[DFT (r2SCAN)] tetragonal AgPdCa6 [I4/mmm, no. 139]: number of electrons in occupied 4d states per Pd atom = 9.7, barycentre of the filled part of the Pd 4d band referenced to the Fermi energy = -2.74 eV, number of electrons in occupied 4d states per Ag atom = 9.9, barycentre of the filled part of the Ag 4d band referenced to the Fermi energy = -5.19 eV
[DFT (r2SCAN)] tetragonal GaTa5Ge2 [I4/mcm, no. 140]: number of electrons in occupied 4s states per Ge atom = 1.3, barycentre of the filled part of the Ge 4s band referenced to the Fermi energy = -9.78 eV, number of electrons in occupied 4p states per Ge atom = 3.0, barycentre of the filled part of the Ge 4p band referenced to the Fermi energy = -3.90 eV
[DFT (r2SCAN)] tetragonal Ir3ScLa2Ge4 [P-4m2, no. 115]: number of electrons in occupied 5d states per La atom = 2.1, barycentre of the filled part of the La 5d band referenced to the Fermi energy = -2.62 eV, number of electrons in occupied 4f states per La atom = 0.2, barycentre of the filled part of the La 4f band referenced to the Fermi energy = -1.71 eV, number of electrons in occupied 3d states per Sc atom = 1.8, barycentre of the filled part of the Sc 3d band referenced to the Fermi energy = -1.91 eV
[DFT (r2SCAN)] monoclinic SnY2Na2S6 [C2/m, no. 12]: number of electrons in occupied 4d states per Y atom = 1.7, number of electrons in occupied 5s states per Sn atom = 1.1, band center ε_5s − E_VBM of occupied Sn states = -7.28 eV, number of electrons in occupied 5p states per Sn atom = 1.9, number of electrons in occupied 3p states per S atom = 4.8, band center ε_3p − E_VBM of occupied S states = -1.44 eV
[DFT (r2SCAN)] orthorhombic Cu2Eu [Imma, no. 74]: number of electrons in occupied 5d states per Eu atom = 2.0, barycentre of the filled part of the Eu 5d band referenced to the Fermi energy = -2.55 eV, number of electrons in occupied 4f states per Eu atom = 6.8, barycentre of the filled part of the Eu 4f band referenced to the Fermi energy = -0.42 eV, number of electrons in occupied 3d states per Cu atom = 9.7, barycentre of the filled part of the Cu 3d band referenced to the Fermi energy = -3.01 eV
[DFT (r2SCAN)] monoclinic Ga2Ca4Ge5 [P2/m, no. 10]: number of electrons in occupied 4s states per Ga atom = 1.1, barycentre of the filled part of the Ga 4s band referenced to the Fermi energy = -7.17 eV, number of electrons in occupied 4p states per Ga atom = 2.6, barycentre of the filled part of the Ga 4p band referenced to the Fermi energy = -3.11 eV, number of electrons in occupied 4s states per Ge atom = 1.5, barycentre of the filled part of the Ge 4s band referenced to the Fermi energy = -8.26 eV
[DFT (r2SCAN)] K3BiOs2O9 [P-3m1]: number of electrons in occupied 5d states per Os atom = 5.1, barycentre of the filled part of the Os 5d band referenced to the Fermi energy = -5.32 eV, number of electrons in occupied 2p states per O atom = 4.9, barycentre of the filled part of the O 2p band referenced to the Fermi energy = -3.81 eV
[DFT (r2SCAN)] rhombohedral In3ZnCu8 [R3m, no. 160]: number of electrons in occupied 5p states per In atom = 2.6, barycentre of the filled part of the In 5p band referenced to the Fermi energy = -3.88 eV
[r2SCAN+rVV10] rhombohedral TaNS [R-3m, no. 166]: number of electrons in occupied 5d states per Ta atom = 2.7, band center ε_5d − E_VBM of occupied Ta states = -4.22 eV, number of electrons in occupied 2p states per N atom = 4.1, band center ε_2p − E_VBM of occupied N states = -4.42 eV, number of electrons in occupied 3p states per S atom = 4.5, band center ε_3p − E_VBM of occupied S states = -2.37 eV
[r2SCAN+rVV10] orthorhombic AgLaCaTeSe2 [Cmcm, no. 63]: number of electrons in occupied 4d states per Ag atom = 9.8, band center ε_4d − E_VBM of occupied Ag states = -4.29 eV, number of electrons in occupied 5d states per La atom = 1.9, number of electrons in occupied 4f states per La atom = 0.2, band center ε_4f − E_VBM of occupied La states = -1.37 eV, number of electrons in occupied 5s states per Te atom = 1.8
[r2SCAN+rVV10] CaIn4SnSe8 [R3m]: number of electrons in occupied 5s states per In atom = 1.0, barycentre of the filled part of the In 5s band referenced to the Fermi energy = -6.70 eV, number of electrons in occupied 5p states per In atom = 1.6, number of electrons in occupied 5s states per Sn atom = 1.8, barycentre of the filled part of the Sn 5s band referenced to the Fermi energy = -5.65 eV, number of electrons in occupied 5p states per Sn atom = 1.8
[DFT (r2SCAN)] orthorhombic HfCuTlSeS2 [Cmcm, no. 63]: number of electrons in occupied 6s states per Tl atom = 1.9, band center ε_6s − E_VBM of occupied Tl states = -5.19 eV, number of electrons in occupied 6p states per Tl atom = 0.9, number of electrons in occupied 3d states per Cu atom = 9.7, band center ε_3d − E_VBM of occupied Cu states = -2.61 eV, number of electrons in occupied 5d states per Hf atom = 2.7
[r2SCAN+U] tetragonal CoSrLi2O4 [I-42m, no. 121]: number of electrons in occupied 3d states per Co atom = 6.7, band center ε_3d − E_VBM of occupied Co states = -5.04 eV, number of electrons in occupied 2p states per O atom = 5.2, band center ε_2p − E_VBM of occupied O states = -1.90 eV
[r2SCAN+rVV10] C12H8O10P2W2 [P-1]: number of electrons in occupied 5d states per W atom = 5.2, band center ε_5d − E_VBM of occupied W states = -2.17 eV, number of electrons in occupied 1s states per H atom = 0.7, band center ε_1s − E_VBM of occupied H states = -5.65 eV, number of electrons in occupied 2p states per C atom = 2.4, band center ε_2p − E_VBM of occupied C states = -5.65 eV
[r2SCAN+U] monoclinic CrF2 [P21/c, no. 14]: number of electrons in occupied 3d states per Cr atom = 4.3, band center ε_3d − E_VBM of occupied Cr states = -1.65 eV, number of electrons in occupied 2p states per F atom = 5.7, band center ε_2p − E_VBM of occupied F states = -6.25 eV
[r2SCAN+rVV10] ZrSeSBr2 [P-1]: number of electrons in occupied 4d states per Zr atom = 2.7, number of electrons in occupied 4p states per Se atom = 4.1, band center ε_4p − E_VBM of occupied Se states = -2.66 eV, number of electrons in occupied 3p states per S atom = 4.3, band center ε_3p − E_VBM of occupied S states = -3.29 eV, number of electrons in occupied 4p states per Br atom = 5.3
[r2SCAN+U] Fe2Al9Si4O24 [C2/m]: number of electrons in occupied 3d states per Fe atom = 5.9, band center ε_3d − E_VBM of occupied Fe states = -5.65 eV, number of electrons in occupied 3p states per Al atom = 0.7, band center ε_3p − E_VBM of occupied Al states = -6.35 eV, number of electrons in occupied 3p states per Si atom = 0.9, band center ε_3p − E_VBM of occupied Si states = -6.99 eV
[DFT (r2SCAN)] monoclinic Ti4Zr2N3S3 [C2/c, no. 15]: number of electrons in occupied 4d states per Zr atom = 2.7, barycentre of the filled part of the Zr 4d band referenced to the Fermi energy = -3.87 eV, number of electrons in occupied 3d states per Ti atom = 2.7, barycentre of the filled part of the Ti 3d band referenced to the Fermi energy = -2.99 eV, number of electrons in occupied 2p states per N atom = 4.1, barycentre of the filled part of the N 2p band referenced to the Fermi energy = -5.60 eV
[DFT (r2SCAN)] triclinic MoW3V3 [P-1, no. 2]: number of electrons in occupied 3d states per V atom = 3.9, barycentre of the filled part of the V 3d band referenced to the Fermi energy = -1.51 eV, number of electrons in occupied 5d states per W atom = 5.0, barycentre of the filled part of the W 5d band referenced to the Fermi energy = -2.51 eV, number of electrons in occupied 4d states per Mo atom = 5.3, barycentre of the filled part of the Mo 4d band referenced to the Fermi energy = -2.36 eV
[DFT (r2SCAN)] tetragonal IrFe5Si2 [P-4m2, no. 115]: number of electrons in occupied 3d states per Fe atom = 6.8, barycentre of the filled part of the Fe 3d band referenced to the Fermi energy = -2.62 eV, number of electrons in occupied 5d states per Ir atom = 8.2, barycentre of the filled part of the Ir 5d band referenced to the Fermi energy = -4.03 eV, number of electrons in occupied 3p states per Si atom = 3.1, barycentre of the filled part of the Si 3p band referenced to the Fermi energy = -5.00 eV
[DFT (r2SCAN)] La9In4C [I4/m]: number of electrons in occupied 5p states per In atom = 2.2, barycentre of the filled part of the In 5p band referenced to the Fermi energy = -1.19 eV, number of electrons in occupied 2p states per C atom = 3.1, barycentre of the filled part of the C 2p band referenced to the Fermi energy = -1.83 eV
[DFT (r2SCAN)] tetragonal Bi2In9Mg [P4/mmm, no. 123]: number of electrons in occupied 6p states per Bi atom = 3.0, barycentre of the filled part of the Bi 6p band referenced to the Fermi energy = -2.80 eV
[r2SCAN+rVV10] tetragonal C16H16BLiO20 [I-4, no. 82]: number of electrons in occupied 2p states per O atom = 4.6, band center ε_2p − E_VBM of occupied O states = -3.70 eV
[r2SCAN+rVV10] PbYb2S4 [Pnma]: number of electrons in occupied 6s states per Pb atom = 1.8, barycentre of the filled part of the Pb 6s band referenced to the Fermi energy = -7.89 eV, number of electrons in occupied 6p states per Pb atom = 1.4, number of electrons in occupied 5d states per Yb atom = 1.7, number of electrons in occupied 4f states per Yb atom = 13.5, barycentre of the filled part of the Yb 4f band referenced to the Fermi energy = -0.81 eV
[DFT (r2SCAN)] tetragonal In2Sc5Si [I4/mcm, no. 140]: number of electrons in occupied 3p states per Si atom = 3.2, barycentre of the filled part of the Si 3p band referenced to the Fermi energy = -2.78 eV
[r2SCAN+rVV10] monoclinic C2H6CuISe [P21/c, no. 14]: number of electrons in occupied 5p states per I atom = 5.5, band center ε_5p − E_VBM of occupied I states = -2.38 eV
[DFT (r2SCAN)] ScPd14Te [P4/mmm]: number of electrons in occupied 5p states per Te atom = 3.7, barycentre of the filled part of the Te 5p band referenced to the Fermi energy = -5.68 eV
[r2SCAN+U] cobaltomenite (CoSeO3·2H2O): number of electrons in occupied 3d states per Co atom = 7.2, band center ε_3d − E_VBM of occupied Co states = -2.27 eV, number of electrons in occupied 1s states per H atom = 0.4, band center ε_1s − E_VBM of occupied H states = -7.75 eV, number of electrons in occupied 4p states per Se atom = 2.1, band center ε_4p − E_VBM of occupied Se states = -5.06 eV
[DFT (r2SCAN)] orthorhombic RhLaO3 [Cmcm, no. 63]: number of electrons in occupied 5d states per La atom = 1.2, band center ε_5d − E_VBM of occupied La states = -4.56 eV, number of electrons in occupied 4f states per La atom = 0.2, band center ε_4f − E_VBM of occupied La states = -3.29 eV, number of electrons in occupied 4d states per Rh atom = 7.3, band center ε_4d − E_VBM of occupied Rh states = -2.99 eV
[r2SCAN+rVV10] orthorhombic SBr4 [Ama2, no. 40]: number of electrons in occupied 3p states per S atom = 3.8, number of electrons in occupied 4p states per Br atom = 5.1, band center ε_4p − E_VBM of occupied Br states = -1.97 eV
[DFT (r2SCAN)] ilmenite SnCdO3 [R-3, no. 148]: number of electrons in occupied 2p states per O atom = 5.1, band center ε_2p − E_VBM of occupied O states = -1.91 eV
[r2SCAN+U+rVV10] rhombohedral CrBr3: number of electrons in occupied 3d states per Cr atom = 4.6, band center ε_3d − E_VBM of occupied Cr states = -2.20 eV, number of electrons in occupied 4p states per Br atom = 5.3, band center ε_4p − E_VBM of occupied Br states = -2.00 eV